First-principles data

1. Fe2Pt3Ni [P2/m], under +4.5% shear between [001] and [010]: revTPSS density of states within about 0.2 eV of the Fermi level 0.888 states/eV per atom, spin polarisation near the Fermi level -55.90 %, largest spin moment on one atom 3.074 μB
2. Al2O2Te [I4/mmm]: vdW-DF-cx density of states within about 0.2 eV of the Fermi level 0.305 states/eV per atom
3. CuNi3Al4 [P4/mmm], on the lattice of PtNi3Al4: AM05 density of states within about 0.2 eV of the Fermi level 0.327 states/eV per atom
4. HfZr4N5 [R-3m], (0001) in-plane biaxial strain of -2%: GGA-PBE density of states within about 0.2 eV of the Fermi level 0.341 states/eV per atom, energy relative to the unstrained cell 14.09 meV/atom, mean in-plane stress, positive in tension -9.377 GPa
5. NbTi3Si4 [Pmmm]: RPBE density of states within about 0.2 eV of the Fermi level 0.578 states/eV per atom
6. VPtSi [F-43m]: GGA-PBE density of states within about 0.2 eV of the Fermi level 0.810 states/eV per atom, mean Fermi velocity 1.487 10⁵ m/s, spin polarisation near the Fermi level 99.07 %, largest spin moment on one atom 1.006 μB
7. YCu5 [P6/mmm], in the YZn5 lattice: GGA-PBE density of states within about 0.2 eV of the Fermi level 0.583 states/eV per atom
8. PbWS2Se2 [P2/m], uniaxial [001] strain of +1.6%, laterally clamped: LDA (remark: doubtful) density of states within about 0.2 eV of the Fermi level 0.363 states/eV per atom
9. HfTaC2 [P4/mmm]: revPBE density of states within about 0.2 eV of the Fermi level 0.270 states/eV per atom, mean Fermi velocity 8.030 10⁵ m/s
10. PdReSe4 [P3m1], external pressure of 1.5 GPa: LDA density of states within about 0.2 eV of the Fermi level 0.760 states/eV per atom, spin polarisation near the Fermi level 43.85 %, largest spin moment on one atom 0.664 μB
11. NiAl3 [R-3m], (0001) in-plane biaxial strain of +1.5%: rev-vdW-DF2 density of states within about 0.2 eV of the Fermi level 0.320 states/eV per atom
12. RuPt4 [I4/mmm], (001) in-plane biaxial strain of +1.5%: GGA-PBE (remark: doubtful) density of states within about 0.2 eV of the Fermi level 1.312 states/eV per atom, energy relative to the unstrained cell 7.215 meV/atom
13. AuCd3 [Pm-3m], (001) in-plane biaxial strain of +0.8%: LDA density of states within about 0.2 eV of the Fermi level 0.297 states/eV per atom
14. W2MoTaN4 [P3m1]: GGA-PBE density of states within about 0.2 eV of the Fermi level 0.325 states/eV per atom
15. CoNi2AgAl4 [Pmmm]: SCAN density of states within about 0.2 eV of the Fermi level 0.327 states/eV per atom, spin polarisation near the Fermi level -6.13 %, largest spin moment on one atom 1.143 μB
16. HfTiGeSi3 [C2], [100] axis strained uniaxially by +1%: LDA density of states within about 0.2 eV of the Fermi level 0.347 states/eV per atom
17. Li2MgSb [P4/mmm]: r²SCAN density of states within about 0.2 eV of the Fermi level 0.181 states/eV per atom, mean Fermi velocity 8.702 10⁵ m/s
18. NbSiC2 [P6_3mc]: GGA-PBE density of states within about 0.2 eV of the Fermi level 0.443 states/eV per atom
19. ScAuSi [P-6m2], -1.5% biaxial (0001) strain at constant perpendicular cell length: SCAN (remark: doubtful: the average over energy may be far from the value at the Fermi level itself, and can even change the other way) density of states within about 0.2 eV of the Fermi level 0.236 states/eV per atom
20. SnSrTa2O6 [P4/mmm]: r²SCAN density of states within about 0.2 eV of the Fermi level 0.391 states/eV per atom
21. Sr2TiNbO6 [P4/mmm], +1.5% biaxial (001) strain at constant perpendicular cell length: GGA-PBEsol density of states within about 0.2 eV of the Fermi level 0.205 states/eV per atom, energy relative to the unstrained cell 7.274 meV/atom, mean in-plane stress, positive in tension 6.343 GPa
22. TiNbN2 [P4/mmm]: rSCAN density of states within about 0.2 eV of the Fermi level 0.464 states/eV per atom
23. Ti2Ta2Ru5Ni [P4mm]: LDA density of states within about 0.2 eV of the Fermi level 0.740 states/eV per atom
24. AuAlI4 [R-3m]: r2SCAN+D3(BJ)-ATM+SOC density of states within about 0.2 eV of the Fermi level 0.778 states/eV per atom
25. Ge2SbGaTe5 [P3m1], [0001] axis strained uniaxially by +2.4%: AM05 density of states within about 0.2 eV of the Fermi level 0.317 states/eV per atom
26. CoPtAl2 [P4/mmm]: r²SCAN density of states within about 0.2 eV of the Fermi level 0.257 states/eV per atom, mean Fermi velocity 7.702 10⁵ m/s, spin polarisation near the Fermi level 24.24 %, largest spin moment on one atom 0.990 μB
27. Ir2Pd [I4/mmm], (001) in-plane biaxial strain of -1.6%: PBE+SOC density of states within about 0.2 eV of the Fermi level 1.208 states/eV per atom, mean Fermi velocity 3.799 10⁵ m/s
28. Hf2CN [C2/m], in the Nb2CN lattice: vdW-DF-cx density of states within about 0.2 eV of the Fermi level 0.213 states/eV per atom
29. NiTa2 [Fm-3m]: LAK density of states within about 0.2 eV of the Fermi level 1.148 states/eV per atom
30. Ga5Sb4As [R3m]: PBE+D3(BJ) (remark: doubtful) density of states within about 0.2 eV of the Fermi level 0.027 states/eV per atom
31. PtSiCSn [P3m1]: r²SCAN density of states within about 0.2 eV of the Fermi level 0.266 states/eV per atom
32. ZnSnAs2 [R3m]: GGA-PBE density of states within about 0.2 eV of the Fermi level 0.075 states/eV per atom, energy relative to the P3m1 structure -13.79 meV/atom